First-principles data

Crystal & Case & Functional & Remark & Result \\
\hline
fluorine-passivated Si(100)-2×1 surface with a single F on every dimer atom & surface Si atom (bonded to 3 Si, and to N of the adsorbate; 1.4 Å below the adsorbate-free surface's top heavy atom) beside reacted Sn(NMe2)4 (split into C6H18FN3Sn (with F from the slab, with no bond to the surface) and C2H6N (on Si)), 0.85 nm⁻² coverage & HSE06 ΔSCF on r²SCAN+rVV10 geometries & its lab check passed, but had no case like this; other products may be lower & core-level Si 2p3/2 binding energy (from the vacuum level of the adsorbate-free surface, calibrated to one measured line) 106.16 eV; core-level Si 2p3/2 binding-energy shift (relative to the substrate's own line) 0.44 eV \\
Si0.5Ge0.5(100)-(2×1), with one H on each dimer atom & surface Si atom (bonded to 3 Ge, and to Mg of the adsorbate; 0.1 Å above the adsorbate-free surface's top heavy atom) beside the adsorbed product of the step Si-H* + MgCp2 → Si-Mg(C5H5)* + CpH, coverage 0.82 per nm² & HSE06 ΔSCF on r²SCAN+rVV10 geometries & its lab check passed, but had no case like this; one random arrangement of the alloy; the product may have lower forms & core-level Si 2p3/2 binding energy (from the vacuum level of the adsorbate-free surface, calibrated to one measured line) 103.71 eV; core-level Si 2p3/2 binding-energy shift (relative to the substrate's own line) -0.29 eV \\
(101) facet of SiO$_{2}$ in the α-cristobalite phase capped with 4.9 NH$_{2}$ per nm² & surface Si atom (bonded to 3 O, and to O of the adsorbate; 1.5 Å below the adsorbate-free surface's top heavy atom) beside reacted atomic O (turned into H2NO (with NH2 from the slab, on Si)), 0.61 nm⁻² coverage & HSE06 ΔSCF on r²SCAN+rVV10 geometries & its lab check passed, but had no case like this; one of several forms of this termination; the surface is metastable, as it has a lower form; other products may be lower & core-level Si 2p3/2 binding energy (from the vacuum level of the adsorbate-free surface, calibrated to one measured line) 107.06 eV; core-level Si 2p3/2 binding-energy shift (relative to the substrate's own line) 0.03 eV \\
NH$_{2}$/NH-terminated β-Si$_{3}$N$_{4}$(10$\bar{1}$0) with 4.5 NH$_{2}$ nm⁻² and 4.5 NH nm⁻² & surface Si atom (bonded to 3 N, and to O of the adsorbate; 1.7 Å below the adsorbate-free surface's top heavy atom) beside reacted O2 (split into O (on Si) and H2NO (with NH2 from the slab, with no bond to the surface)), 0.76 nm⁻² coverage & r²SCAN ΔSCF on r²SCAN+rVV10 geometries & its lab check passed, but had no case like this; other products may be lower & core-level Si 2p3/2 binding energy (from the vacuum level of the adsorbate-free surface, calibrated to one measured line) 105.26 eV; core-level Si 2p3/2 binding-energy shift (relative to the substrate's own line) -0.31 eV; initial-state part of the Si 2p3/2 shift (relative to the substrate's own line) -0.33 eV; final-state (screening) part of the Si 2p3/2 shift (relative to the substrate's own line) 0.02 eV \\
amino-functionalized (001) facet of monoclinic-phase HfO$_{2}$, carrying 3.8 NH$_{2}$ bridges and 3.8 OH bridges per nm² & Si atom (bonded to 4 F, and to O of the surface) of intact adsorbed SiF4, 0.95 nm⁻² coverage & r²SCAN ΔSCF on r²SCAN+rVV10 geometries & its lab check passed, but had no case like this; the surface is metastable, as it has a lower form & core-level Si 2p3/2 binding energy (from the vacuum level of the adsorbate-free surface, calibrated to one measured line) 108.11 eV \\
clean NiSi(010) (Pnma setting, b the shortest axis) & surface Si atom (bonded to 4 Ni and Si, and to C of the adsorbate; 0.1 Å above the adsorbate-free surface's top heavy atom; one of 2 alike) beside intact adsorbed CpH, 0.89 nm⁻² coverage & PBEsol ΔSCF on r²SCAN+rVV10 geometries & its lab check passed, but had no case like this; the thin slab distorts; the surface is metastable, as it has a lower form & core-level Si 2p3/2 binding energy (from the Fermi level, calibrated to one measured line) 99.46 eV; core-level Si 2p3/2 binding-energy shift (relative to the substrate's own line) -0.30 eV \\